Task: estimate the rev-vdW-DF2//r²SCAN+rVV10 result for the reaction H(g) → H(surface) on (0001) face of 4H-SiC with one H on each top Si atom, after adsorbing 12.2 H atoms per nm² (periodic surface cell, 0.98 nm² in area) (remark: r2SCAN+rVV10 missed its lab check on metals; a rebuilt layer, which a real surface needn't reach; on the hexagonally stacked one of this polytype's two terraces).
Answer: mean energy of reaction for building up this coverage from zero -2.25 eV

Q: What does rev-vdW-DF2//r²SCAN+rVV10 give for the reaction 1/2 S2(g) → S(surface) on initially bare Ge(100), with buckled dimers (p(2×2)), after adsorbing 6.3 S per nm² (1.28 nm² cell) (remark: r2SCAN+rVV10 missed its lab check on metals; a rebuilt layer, which a real surface needn't reach)?
A: The mean energy of reaction for building up this coverage from zero is -1.71 eV and the average reaction energy from 3.1 per nm² to this coverage is -1.77 eV.